formula	case	theory	remark	transition-state energy (relative to the separated reactants) [eV]	activation barrier (from the adsorbed state) [eV]
amorphous SiO2 film surface with an areal OH density of 4.1/nm²	reaction [C5H13O2Si]* + Ru(tmm)(CO)3 → [C5H13O2Si]Ru(tmm)(CO)2* + CO (Ru(tmm)(CO)3 = tricarbonyl(trimethylenemethane)ruthenium) at a full inhibitor layer of trimethoxy(propyl)silane (bound by Si(nPr)(OMe)3 + H* → SiC5H13O2* + CH4O; 2.8 per nm²), 1.45 nm² cell	optB88-vdW//r2SCAN+rVV10	not checked against measurements; an unconfirmed saddle; one patch of a glass that a learned potential made; the slab has a lower form	1.03	1.65